DFT results

formula  system  theory  remark  bond length averaged over the stretching bonds [Å]  bond-parallel Cartesian force constant k$_∥$ between the two bonded atoms [eV/Å²]
SiO$_2$(101) (α-cristobalite, 4.9 single silanols/nm²)  band of the Si-O stretch of OH bonded to Hf and Si (one mode per cell) at the reacting site after the step O-Hf(OMe)3* → O-HfH(OMe)2* + H2C=O (earlier: Hf(OMe)4 monomer binds at O-H and loses OMe as MeOH), 1.6 nm² cell  r2SCAN+rVV10  the product may have lower forms  1.673  19.4